DFT results

Hf–O scission reaction between HCl and a water-solvated hafnium silicate cluster (Hf(OH)₃-OSi(OH)₃), 3 more waters included explicitly, 1 mol dm⁻³ etchant with its components already associated, metal first takes up the new ligand by ωB97M-V/C-PCM//B3LYP-D4 (remark: this method missed its lab check; the change with temperature is unreliable; rough, as its top isn't a saddle; the metal has fewer neighbors than in many solids, so may react far more easily than its film; the metal may hold too few waters; ωB97M-V's barriers on metals are below measured ones; forms with a further bridge, which can be much lower, were left out) → log10 of the reaction rate per bond in 1/s from the Eyring equation at 80 °C with the preassociated etchant complex at 1 M 0.4
aqueous-phase rupture of the Sn–O linkage by HCl in a tin-oxo photoresist modeled as the cluster Sn(OH)₃-OSn(OH)₂CH₃, 3 more waters included explicitly, 1 mol dm⁻³ etchant with its components already associated, metal first takes up the new ligand by LC-ωPBE-D3(BJ)/SMD//B3LYP-D4 (remark: this method missed its lab check; the change with temperature is unreliable; the metal has fewer neighbors than in many solids, so may react far more easily than its film; the metal may hold too few waters; ωB97M-V's barriers on metals are below measured ones; forms with a further bridge, which can be much lower, were left out) → log10 of the reaction rate per bond in 1/s from the Eyring equation at 80 °C with the preassociated etchant complex at 1 M 8.5